Simulation summary

[HSE06 with spin–orbit coupling] keutschite (Cu2AgAsS4), p-type carriers: 900 K Seebeck coefficient when doped to 1e+18 carriers per cubic centimeter = 710 μV K⁻¹, 900 K Seebeck coefficient when doped to 1e+19 carriers per cubic centimeter = 518 μV K⁻¹, 900 K Seebeck coefficient when doped to 1e+20 carriers per cubic centimeter = 326 μV K⁻¹, 900 K Seebeck coefficient when doped to 1e+21 carriers per cubic centimeter = 160 μV K⁻¹